Compound	System	Theory	Remark	Result
H elimination from cyclo[CH2CH2CHCHCH]* to give CpH* and H* over Si-terminated NbSi2(10-12)	-	harmonic transition-state theory on optB88-vdW//rev-vdW-DF2	the same calculation in rev-vdW-DF2 missed its lab check on barriers; the surface itself rearranges; the barrier may be far too high, as the path may not begin at the reactant's lowest pose	lg(k_fwd/s⁻¹) at 200 °C 0.1; lg(k_fwd/s⁻¹) at 300 °C 2.5; lg(k_fwd/s⁻¹) at 400 °C 4.2; log10 k_b (s⁻¹ per site, unit coverages) at 300 °C 2.3
the gas-phase reaction Re(CO)5 → Re(CO)4 + CO	-	PBE0-D3(BJ)	not checked against measurements	bond dissociation enthalpy at 298 K 219.8 kJ/mol; reaction entropy at 298 K and 1 bar 162 J/(mol K)
amorphous SiO2 with 4.1 OH per nm²	etch step (*O)3SiF + SF4(g) → (*O)2SiF2 + *OSF3 (SF4 breaking the Si-O back bond), at the Si that starts bonded to F at 1.58, O at 1.60, O at 1.61 and O at 1.63 Å, whose 1.60 Å bond breaks, 1.45 nm² cell	HSE06-D3(BJ)//r2SCAN+rVV10	not checked against measurements; one patch of a glass that a learned potential made; one site of one small amorphous model; the reference surface relaxed to a lower form; the surface is metastable, as it has a lower form	adsorption energy ΔE_ads of the unreacted species (more negative = more strongly bound) -0.52 eV; reaction energy ΔE_r (product relative to isolated reactants) 0.34 eV
gaseous WEtF5	name: ethylpentafluorotungsten	ωB97M-V//ωB97X-D3(BJ)	-	contribution of carbon 2p atomic orbitals to the molecular orbital that loses an electron on vertical ionization 48 %; contribution of tungsten 5d atomic orbitals to the molecular orbital that loses an electron on vertical ionization 18 %; contribution of fluorine 2p atomic orbitals to the molecular orbital that loses an electron on vertical ionization 15 %; contribution of hydrogen 1s atomic orbitals to the molecular orbital that loses an electron on vertical ionization 14 %; hole-orbital RMS radius (vertical ionisation) 1.8 Å
gas-phase reaction SnMe3(NHEt) → SnHMe3 + HN=CHMe	-	transition-state theory on ωB97M-V//PBE0-D3(BJ)	not checked against measurements	decadic logarithm of k∞ in s⁻¹ at a temperature of 200 °C -14.3; decadic logarithm of k∞ in s⁻¹ at a temperature of 300 °C -9.5; decadic logarithm of k∞ in s⁻¹ at a temperature of 400 °C -6.1
MoCl3 adsorbed on the Mo(111) surface	-	RPBE//rev-vdW-DF2	the same calculation in rev-vdW-DF2 missed its lab check on binding energies; some starts fell apart, so it may be short-lived	Gibbs adsorption energy within the harmonic approximation at 200 °C and 10 Pa -4.19 eV; Gibbs adsorption energy within the harmonic approximation at 300 °C and 10 Pa -3.91 eV; Gibbs adsorption energy within the harmonic approximation at 400 °C and 10 Pa -3.62 eV
Ta(N(CH3)2)3(ad) → Ta(N(CH3)2)2(ad) + N(CH3)2(ad) on TaSi2(10-12) (Si-terminated)	-	rev-vdW-DF2	this method missed its lab check; the barrier may be too low, as DFT didn't follow the whole path	activation energy from the adsorbed reactant 0.45 eV
a-InGaZnO (In:Ga:Zn = 4:2:3)	Zn atom (bonded to 4 O at 1.88 to 2.03 Å), melt-quench model no. 2, without defects	LAK on r2SCAN geometries	such values missed their lab check; a learned potential made the glass	electric quadrupole interaction constant C_Q(⁶⁷Zn) 21.3 MHz
CHNH2(a) → CHNH(a) + H(a) on the Ir(111) facet	-	rev-vdW-DF2	-	breaking N-H bond distance at the TS 1.46 Å; ν_imag of the transition state (magnitude, slab frozen) 1430 cm⁻¹; net QTAIM charge on the adsorbate in the transition state -0.17 e; change in forward activation energy on including zero-point energy -0.24 eV
gas-phase reaction MoCpEt(CO)3 → MoCpEt(CO)2 + CO	-	a collision-limit estimate on CCSD(T)//PBE0-D3(BJ)	not checked against measurements	upper limit of log10 k∞ (k∞ in s⁻¹) at 200 °C 7.8; upper limit of log10 k∞ (k∞ in s⁻¹) at 300 °C 9.6; upper limit of log10 k∞ (k∞ in s⁻¹) at 400 °C 10.8
Ru(0001) surface with a monolayer of hydrogen adsorbed at fcc hollow sites	intact adsorbed N2H4, 0.99 nm⁻² coverage	r2SCAN on r2SCAN+rVV10 geometries	-	work function with the adsorbate present 4.44 eV
low-density a-InGaZnO4 model with ρ = 5.24 g·cm⁻³	H atom (of a hydroxyl; nearest O at 0.975 and 2.36 Å; its O has Zn at 2.20 Å (which has 4 O), In at 2.21 Å (5 O), In at 2.26 Å (5 O)) at interstitial H (charge +1; as a hydroxyl; nearest metals Zn at 2.6 Å, In at 2.6 Å, In at 2.7 Å, Zn at 2.9 Å and Zn at 3.1 Å)	LAK on r2SCAN geometries	such values missed their lab check, which had only other elements; a learned potential made the glass	quadrupolar coupling C_Q(²H) 0.274 MHz; EFG tensor asymmetry 0.04
V_O–H complex near the a-SiO2/a-InGaZnO4 interface	6.4 Å deep in a-InGaZnO4, measured from interface 1	HISS	one site in one model; a nearby site is lower; a lower state of another sort isn't counted; a lower structure may be missing; the passivant doesn't stay bonded at the defect; includes a wider rearrangement of the stack; an unsure charge correction; not checked against measurements	passivation reaction energy at the midgap Fermi level of amorphous InGaZnO4, chemical potential set by H2 molecules (negative if exothermic) -2.91 eV
single NH3 molecule on freestanding monolayer h-BN with a pore formed by removing one N atom and its three neighbors and replacing the 6 edge atoms with O	at the maximum of the minimum-energy path through the sheet	r2SCAN+rVV10	-	frozen-sheet ν̃_harm of the highest guest mode 3758 cm⁻¹; harmonic vib. freq. of the guest (2nd highest, frozen host) 3739 cm⁻¹; 3rd highest guest harmonic frequency in the rigid-membrane approximation 3610 cm⁻¹; adsorbate harmonic frequency with the sheet frozen (4th highest mode) 1677 cm⁻¹; adsorbate harmonic frequency with the sheet frozen (5th highest mode) 1673 cm⁻¹; adsorbate harmonic frequency with the sheet frozen (6th highest mode) 979 cm⁻¹
the gas-phase ion-pair formation e⁻ + InMe2(CH2tBu) → InMe2⁻ + CH2tBu⁺ (rearranged) + e⁻	-	PBE0-D3(BJ)//ωB97X-D3(BJ)	not checked against measurements	minimum energy thermochemically required for the reaction at 0 K 7.75 eV
H/Si(001)-(2×1)	band of the wag of GeH2 bonded to two Si (mixed with the twist of GeH2 bonded to two Si; one mode per cell) at the reacting site before the step H* + H* → H2(g) (with one atom from each of two neighbouring top atoms that aren't dimerised (SiH-H and GeH-H); each site atom also has an outer H), cell covering 2.4 square nanometres	rev-vdW-DF2	not checked against measurements	infrared intensity I_⊥ (per cell, field perpendicular to the surface plane) 0.0 km/mol